Calculated properties

Compound	Space group	Case	Functional	Calculated energy gap [eV]	expt.
SrHfC3N6	R3, No. 146	[0001]–[1-100] shear strain: +0.75%	PBE0@PBE	5.7	-
4H-SiC	-	(0001)-plane biaxial strain: -4.5%	HSE06@PBE	2.7	unstrained SiC (4H, P63mc): band gap = 3.26 eV (below 5 K)
In3As2Sb	Imm2, No. 44	[100] axis strained uniaxially by -2%	GGA-PBE	0.0	-
Ga4P2AsSb	Amm2, No. 38	[100] axis strained uniaxially by -1.5%	r2SCAN meta-GGA	0.4	-
Al4TeSe2S	P3m1	-	PBE0@PBE	2.0	-
Ta4AlTe4Se4	F-43m, No. 216	-	GGA-PBEsol	0.0	-
cubic perovskite SrZrO3	-	-	HSE06 hybrid DFT	4.7	-
CdI2-type SnSe2	-	-	r²SCAN+rVV10	0.9	band gap = 1.03 eV (n-type)